[PBEsol] tetragonal Pd₄NiAu (P4/mmm): volume per atom = 14.3 Å³ per atom